Simulation summary

* dissociation of adsorbed CH3CHOH into adsorbed CH3CHO and H on Co(0001): r2SCAN+rVV10//rev-vdW-DF2 (remark: the same calculation in rev-vdW-DF2 missed its lab check) Ea from the adsorbed reactant 0.72 eV
* polar orthorhombic (Pca21) HfO2, (011) growth plane, -1% biaxial strain: r2SCAN+rVV10 V per cation 32.73 Å3, mean polar shift of the anions from ideal fluorite positions 0.293 Å, mean in-plane stress (tensile positive) -4.1 GPa